r2SCAN+D3(BJ)-ATM predicts that the Sc3NO3(0 1 0) surface in P2_1/m, No. 11 (7.8 Å thick) has a computed lowest direct bandgap of 1.782 eV.
PBE0@PBE gives the (100) surface of Li2CN2 in I4/mmm (3.7 Å film) a computed energy band gap of 5.18 eV.
rMS-RPBEl predicts that the (100) surface of LiMgBN2 in I-4m2 (3.8 Å film) (remark: doubtful: it includes the strain energy of another functional's geometry) has an E_surf of 0.58 J/m2.
optB88-vdW gives the CaAuAgIn(1 1 0) surface in F-43m, No. 216 (9.8 Å thick) (remark: doubtful: it includes the strain energy of another functional's geometry) an E_surf of 0.84 J/m2.
DFT-HSE06 gives the Mg3TiNi4(1 1 0) surface in P4/mmm, No. 123 (8.4 Å thick) (remark: doubtful: it includes the strain energy of another functional's geometry) an E_surf of 1.45 J/m2.
DFT-PBEsol gives MoAl5 in R32, No. 155 a density of electronic states g(E) within roughly 0.4 eV on either side of the Fermi level of 0.264 states/eV per atom.
DFT-HSE06 gives a neutral V_Al center (next to 6 Al, 2 Cu and 2 Ir) in TiIrCuAl6 in P4mm, No. 99 (36-atom host supercell, chemical potentials taken from the elemental phases) (remark: doubtful: it includes the strain energy of another functional's geometry) a formation energy E_f of 1.23 eV.
DFT-PBEsol gives CeRh2Sn2 in P4/nmm, No. 129 a density of electronic states g(E) within roughly 0.2 eV on either side of the Fermi level of 1.707 states/eV per atom, a spin polarization near the Fermi level of 57.86 % and a largest atomic spin magnetic moment of 0.666 μ_B.
DFT-r2SCAN predicts that a vanadium atom occupying a tantalum lattice site (site 1 of 2) in 4Hb-TaS2 (1 out of 12) (remark: doubtful: it includes the strain energy of another functional's geometry) has an energy of substitution of 0.03 eV.
DFT-r2SCAN gives Zr3NbO in R-3m, No. 166 a unit-cell edge length a of 6.345 Å and a c of 7.773 Å.
DFT-PBEsol predicts that Cs2Cd2Br5Cl in I4/mmm, No. 139 has a compression modulus of 31 GPa.
BEEF-vdW gives a neutral Hf_Ni center (14-fold site) in HfNi3Ge2 in P6_3/mmc, No. 194 (36-atom host supercell, chemical potentials taken from the elemental phases) (remark: doubtful: it includes the strain energy of another functional's geometry) a formation energy E_f of 0.92 eV.
PET-OMat-S (machine-learned potential) predicts that the Mg2Ni3As(10-10) surface in P6_3/mmc, No. 194 (8.6 Å thick) has an E_surf of 1.40 J/m2.
DFT-HSE06 predicts that the (0001) surface of Pd2SnSe3 in P-3m1 (5.0 Å film) (remark: doubtful: it includes the strain energy of another functional's geometry) has an E_surf of 0.34 J/m2.
DFT-PBEsol predicts that a (010) surface slab of Ti2Al (thickness t ≈ 9 Å) has a density of electronic states g(E) within roughly 0.2 eV on either side of the Fermi level of 1.256 states/eV per atom.
BEEF-vdW gives a Sb_As center in LaPdAs in P6_3/mmc, No. 194 (1 out of 8) (remark: doubtful: it includes the strain energy of another functional's geometry) an energy of substitution of 0.49 eV.
AM05+U+SOC predicts that GdTlS2 in R-3m, No. 166 has a largest atomic spin magnetic moment of 6.841 μ_B and a maximum absolute m_orb over all atomic sites of 0.008 μ_B.
DFT-PBEsol predicts that the NbWMo2(1 0 0) surface in Immm, No. 71 (11.1 Å thick) has an E_surf of 3.78 J/m2.
rev-vdW-DF2 predicts that Al3N2As in P63mc has a density of electronic states g(E) within roughly 0.4 eV on either side of the Fermi level of 0.117 states/eV per atom.
BEEF-vdW gives the Au4Cu2Zn3(0 0 1) surface in C2/m, No. 12 (17.7 Å thick) (remark: doubtful: it includes the strain energy of another functional's geometry) an E_surf of 0.75 J/m2.
DFT-HSE06 predicts that the (110) surface of Sc3Pd2Cu in P4/mmm (9.2 Å film) (remark: doubtful) has a density of electronic states g(E) within roughly 0.2 eV on either side of the Fermi level of 0.504 states/eV per atom.
DFT-r2SCAN gives a Ni_Co center in Ir3Co in P-6m2, No. 187 (1 out of 9) a density of electronic states g(E) within roughly 0.4 eV on either side of the Fermi level of 1.002 states/eV per atom, a spin polarization near the Fermi level of -0.77 %, a net spin magnetic moment per cell of 21.28 μ_B and a largest atomic spin magnetic moment of 2.117 μ_B.
DFT-r2SCAN gives TiNiGe half-Heusler a polycrystalline longitudinal elastic wave velocity vl of 6.522 km/s, a transverse elastic wave velocity in the polycrystal of 3.747 km/s and a Debye characteristic temperature from elastic data of 504.9 K.
DFT-r2SCAN predicts that a Sn_In center (site 1 of 3) in PdIn6 in P4/mmm, No. 123 (1 out of 24) has a density of electronic states g(E) within roughly 0.4 eV on either side of the Fermi level of 0.436 states/eV per atom.